Calculated properties

[r2SCAN with HSE06's shift] amorphous As₀.₄₇Te₀.₃₇Se₀.₁₆ (remark: a learned potential made the glass): real part of the refractive index at 1550 nm = 4.103
[r²SCAN] amorphous Sn₀.₃₇Mg₀.₂₆In₀.₂₃Ga₀.₁₄O₁.₅₆ (remark: a learned potential made the glass): static dielectric constant = 13.5
[r2SCAN+rVV10] amorphous Te₀.₃₉Se₀.₃₄Ge₀.₂₇ (remark: a learned potential made the glass): density ρ = 4.869 g/cm^3, Young's modulus of elasticity = 18.0 GPa, average coordination number Z = 2.55, average bond distance = 2.526 Å, formation energy = -0.0629 eV/atom
[r²SCAN] amorphous Al₀.₅₃Nb₀.₄₇O₁.₉₇ (remark: a learned potential made the glass): static dielectric constant = 15.3
[r²SCAN] Mo₀.₇₃Y₀.₂₇ glass (remark: a learned potential made the glass): density ρ = 7.827 g/cm^3, average coordination number Z = 12.5, average bond distance = 3.060 Å, formation energy = 0.352 eV/atom
[r2SCAN with HSE06's shift] amorphous Ta₀.₅₅Al₀.₄₅O₂.₀₅ (remark: a learned potential made the glass): calculated Tauc gap = 4.96 eV, real part of the refractive index at 633 nm = 1.917
[r2SCAN with HSE06's shift] amorphous Ta72Si21Ti7 oxide (remark: a learned potential made the glass): calculated Tauc gap = 4.65 eV, real part of the refractive index at 633 nm = 1.973
[r²SCAN] amorphous Zr₀.₅₇Ta₀.₃₁Al₀.₁₂O₂.₁ (remark: a learned potential made the glass): static dielectric constant = 19.6